First-principles data

| compound | symmetry | case | method | remark | result |
|---|---|---|---|---|---|
| Ru₂NiCuAl₄(100) | I4mm, tetragonal | 8.0 Å thick film | PBEsol | - | vacuum work function 4.9 eV |
| Ca2ScCu9 | C2/m | (100) surface, 4.1 Å film | r2SCAN | doubtful | density of states within about 0.2 eV of the Fermi energy 0.569 states/eV per atom |
| Na₂PtS₂ | Immm, orthorhombic | - | HSE06 | - | calculated band gap 1.8 eV |
| Ca₆AgGa₅ | Cmmm, orthorhombic | neutral Caᵢ center, 36-atom supercell, elemental reference states | PBEsol | doubtful | formation energy 2.1 eV |